First-principles data

Formula; Symmetry; Functional; Modulus of rigidity (Hill average) [GPa]; Young's modulus E in the Hill approximation [GPa]; Elastic modulus C11 [GPa]; Elastic modulus C12 [GPa]; Elastic modulus C44 [GPa]; Hill-averaged Poisson ratio
ZrNi3; Pm-3m; DFT (PBEsol); 72.12; 192.2; 276.2; 149.3; 78.56; 0.333